Calculated properties

MgTiNi4 in F-43m by LAK => enthalpy of formation -0.20 eV per atom
AgAlS2 in R-3m by HSE06 => enthalpy of formation -0.86 eV per atom